Calculated properties

Within r2SCAN, kesterite Ag₂ZnGeS₄ is found to have a high-frequency dielectric constant of 6.48, an ionic contribution to the dielectric constant of 2.73, a RI of 2.55, a linear birefringence of 0.055, a below-gap reflectance of 0.190 and an electronic part of the polarisability (αel) of 26.5 Å³ per formula unit.